crystal  symmetry  functional  result
orthorhombic Ni6Fe5Ge  Immm  r2SCAN  elastic stiffness constant C44 108 GPa; elastic stiffness constant C55 113 GPa; elastic stiffness constant C66 116 GPa
orthorhombic IrRuNiV  Pmmm  r2SCAN  elastic stiffness constant C44 207 GPa; elastic stiffness constant C55 211 GPa; elastic stiffness constant C66 214 GPa
monoclinic BiBa6Sb2P  P2_1/c  r2SCAN+rVV10  elastic stiffness constant C46 -0.7 GPa
trigonal SrGeIrO6  P-31c  r2SCAN  elastic stiffness constant C11 240 GPa; elastic stiffness constant C12 116 GPa; elastic stiffness constant C13 63.4 GPa; elastic stiffness constant C33 124 GPa; elastic stiffness constant C44 44.6 GPa; elastic stiffness constant C15 18.3 GPa
rhombohedral Pt7Eu3B2  R-3m  r2SCAN  elastic stiffness constant C11 264 GPa; elastic stiffness constant C12 103 GPa; elastic stiffness constant C13 96.6 GPa; elastic stiffness constant C33 262 GPa; elastic stiffness constant C44 52.4 GPa; elastic stiffness constant C14 7.0 GPa
tetragonal AgHf2Mg  P4mm  r2SCAN  elastic stiffness constant C11 168 GPa; elastic stiffness constant C12 26.6 GPa; elastic stiffness constant C13 68.1 GPa; elastic stiffness constant C33 120 GPa; elastic stiffness constant C44 74.3 GPa; elastic stiffness constant C66 36.6 GPa
monoclinic AuSbAs2  C2/m  r2SCAN  elastic stiffness constant C46 -4.2 GPa
Zr(PO4)F  C2/c  r2SCAN  elastic stiffness constant C46 -6.3 GPa